Formula; Space group; Case; Method; Remark; Result; experimental value
potassium thorium nitride (KTh2N3); P-3m1, No. 164; -; r2SCAN+rVV10; -; magnetic moment per atom 0.0 μB per atom; -
Pt9Au3Cd4 intermetallic; Pm, No. 6; -; PBE; -; "calculated density 17.14 g cm⁻³; signed distance to the hull of all other phases (positive above) 33 meV atom⁻¹; cohesive energy per atom 4.02 eV per atom; D(E_F) 0.56 per eV per atom"; -
FeCoGa2 intermetallic; I4/mmm, No. 139; -; r²SCAN; -; "calculated density 8.67 g cm⁻³; signed distance to the hull of all other phases (positive above) 104 meV atom⁻¹; cohesive energy per atom 3.85 eV per atom; D(E_F) 0.29 per eV per atom"; -
Cs2SiTeSe2; C2/m, No. 12; -; HSE06; -; computed band gap 2.3 eV; -
samarium nickel germanide (SmNiGe); I41md, No. 109; -; r²SCAN; -; volume per atom 20 Å^3/atom; -
YRh5 intermetallic; P6/mmm, No. 191; -; r2SCAN+rVV10; -; magnetic moment per atom 0.0 μB per atom; -
CsCl-type YAl; -; -; r2SCAN+rVV10; -; volume per atom 23 Å^3/atom; -
yttrium rhodium silicide (YRhSi); Pnma, No. 62; -; r²SCAN; -; volume per atom 18 Å^3/atom; -
Ag2PbO2; C2/c; (22-1) surface; band alignment in G0W0 (on r2SCAN's bands); -; "G₀W₀ ionisation potential (IP) 4.93 eV; G0W0 electron affinity of the most stable surface 2.93 eV"; -
Al3BC3; P63/mmc; -; r²SCAN; -; volume per atom 11 Å^3/atom; -
WP2; C2/m; (10-1) surface; r²SCAN; -; surface formation energy 1.4 J/m2; -
orthorhombic CrB; -; -; r²SCAN; -; formation enthalpy -0.4 eV per atom; formation enthalpy -75.3 kJ/mol (298.15 K)
cadmium chloride (CdCl2); P-3m1, No. 164; (0001) surface; r2SCAN+rVV10; -; "IE (semilocal DFT) 8.33 eV; semi-local DFT electron affinity (EA) 4.14 eV"; -
CuSe2; Pnnm; (010) surface; PBE; -; surface formation energy 0.1 J/m2; -
CaNdNi2 intermetallic; R3m, No. 160; -; r²SCAN; "4f moments left out; the magnetic order is undecided"; "maximum atomic magnetic moment μ_max 0.37 μB; J_s 0.01 T; absolute DOS spin polarization at E_F 11 %; energy by which FM order is favored over the best competing order -2 meV per magnetic atom"; -
CuRuTa2S4; P-1; -; r²SCAN; -; volume per atom 18 Å^3/atom; -
WSe2: monolayer WSe2 with 3 Si added and 2 Se removed, structure 3ff135; -; -; PBEsol; -; total energy change from the initial state -2.08 eV; -
CaScPd2; Fm-3m; -; r2SCAN+rVV10; -; magnetic moment per atom 0.0 μB per atom; -
SbO(AsO4); C2/c; -; perturbation theory for the dielectric response (r2SCAN); -; optical dielectric constant entering the Fröhlich polaron model 3.35; -
rubidium lead bismuth fluoride (RbPbBiF6); Imm2, No. 44; -; r²SCAN; -; volume per atom 17 Å^3/atom; -
lead magnesium tungsten oxide (Pb2MgWO6); Fm-3m, No. 225; -; r²SCAN; -; "calculated density 9.42 g cm⁻³; signed distance to the hull of all other phases (positive above) 16 meV atom⁻¹; cohesive energy per atom 5.32 eV per atom"; Pb2MgWO6 (C2221): density 9190 kg/m³
barium yttrium sulfide (BaYS2); R-3m, No. 166; -; r²SCAN; -; volume per atom 26 Å^3/atom; -
TiC/HfO2/SiO2 (t_HfO2 = 1.8 nm, t_SiO2 = 0.74 nm, O plane with 1 N); -; -; PBEsol; -; interfacial work of separation 5.27 J/m2; -
actinium nickel germanide (AcNiGe2); Pmmn, No. 59; (100) surface, spin-restricted; r²SCAN; -; surface formation energy 1.1 J/m2; -